Calculated properties

Crystal	System	Theory	Smallest-magnitude principal value of the ¹³C hyperfine tensor [MHz]	Intermediate-magnitude principal value of the ¹³C hyperfine tensor [MHz]	Largest-magnitude principal component of the carbon-13 HFC tensor [MHz]	Core polarisation term of the ¹³C isotropic HFCC [MHz]
diamond (carbon)	(Al_{C} + V_{C}) complex, charge -2, spin 1/2, about C2h symmetry, nucleus: C with 4 C at 1.53 to 1.55 Å, 2.45 Å from the atom with the most spin, mean of 4 alike	DFT-HSE06	5.46	5.52	10.8	-1.63